Computed values

amorphous Ga-Zn-O with Ga:Zn = 2:1, Ga atom (neighbours O at 1.81, 1.82 and 1.86 Å; H at 1.67 Å; nearest metal Ga at 3.12 Å; 1.67 Å from the defect) at an O vacancy holding two H (charge 0; as two H on metals; the missing O was bonded to 3 Ga; nearest metals Ga at 1.8 Å, Ga at 2.1 Å, Ga at 2.2 Å, Zn at 3.4 Å and Ga at 3.5 Å)
functional: r2SCAN ΔSCF
remark: not checked against measurements; a learned potential made the glass
Ga 2p chemical shift in binding energy, referenced to the average of all Ga sites in the defect-free film: 0.42 eV

amorphous Ga-Zn oxide (Ga:Zn = 5:1), Ga atom (with a share of the trapped electrons; neighbours O at 1.88, 1.95 and 1.97 Å; nearest metal Ga at 2.41 Å; 2.88 Å from the defect) at interstitial H (charge -1; as a hydroxyl; nearest metals Ga at 2.5 Å, Zn at 2.5 Å, Ga at 2.6 Å, Ga at 2.7 Å and Ga at 2.9 Å)
functional: r2SCAN ΔSCF
remark: not checked against measurements; a learned potential made the glass; metals trap two of the electrons; without the cell's charged background, about 0.2 eV higher per unit of positive charge
Ga 2p chemical shift in binding energy, referenced to the average of all Ga sites in the defect-free film: -0.40 eV

amorphous phase of In-Ga-Zn-O with 2:3:1 cation stoichiometry, Ga atom (neighbours O at 1.85, 1.86 and 1.87 Å; H at 1.62 Å; nearest metal Ga at 3.05 Å; 1.62 Å from the defect) at an O vacancy holding one H (charge +1; as H on metal; the missing O was bonded to 2 In and 2 Ga; nearest metals Ga at 1.9 Å, Ga at 2.2 Å, In at 2.4 Å, In at 2.4 Å and Zn at 3.5 Å)
functional: HSE06 ΔSCF on r2SCAN geometries
remark: not checked against measurements; a learned potential made the glass; without the cell's charged background, about 0.2 eV higher per unit of positive charge
Ga 2p chemical shift in binding energy, referenced to the average of all Ga sites in the defect-free film: 0.68 eV

amorphous In-Ga-O with In:Ga = 1:5, Ga atom (with a share of the trapped electrons; neighbours O at 1.85, 1.92 and 1.94 Å; nearest metal Ga at 2.47 Å; 3.11 Å from the defect) at interstitial H (charge -1; as a hydroxyl; nearest metals Ga at 2.6 Å, In at 2.7 Å, Ga at 2.8 Å, Ga at 3.1 Å and Ga at 3.2 Å)
functional: LAK ΔSCF on r2SCAN geometries
remark: not checked against measurements; a learned potential made the glass; metals trap two of the electrons, and in HSE06 such forms are almost never as stable as charge +1; includes a lasting rearrangement of the glass; without the cell's charged background, about 0.2 eV higher per unit of positive charge
Ga 2p chemical shift in binding energy, referenced to the average of all Ga sites in the defect-free film: -0.44 eV

Al2O3 on GaN(0001), Ga atom (bonded to 4 N at 1.84 to 1.98 Å; 3.1 Å from the defect's centre; 4.2 Å into the GaN from the interface at the N face (000-1) of GaN) at a Ga vacancy (charge -3; 4.2 Å into the GaN from the interface at the N face (000-1) of GaN) in a stack
functional: HSE06 ΔSCF
remark: atoms' shifts narrowly missed their lab check; one small model of the interface; the glass has partly ordered
Ga 2p chemical shift relative to the same atom in the absence of the defect: -1.46 eV